Crystal  System  Theory  Result
saddle point for F migration into the W(100) surface  between the most favorable on-surface site and the most favorable site in the first 2.15 Å below the surface, 1.2 F atoms/nm²  rev-vdW-DF2  vibrational frequency of F in the fixed host (lower of two modes across the path) 450 cm⁻¹; vibrational frequency of F in the fixed host (higher of two modes across the path) 509 cm⁻¹
subsurface interstitial F under the ferromagnetic Co(0001) surface  2.1 F atoms/nm², most stable site up to 2.15 Å deep  rev-vdW-DF2  vibrational frequency of F in the fixed host (lowest of three modes) 331 cm⁻¹; vibrational frequency of F in the fixed host (middle of three modes) 344 cm⁻¹; vibrational frequency of F in the fixed host (highest of three modes) 471 cm⁻¹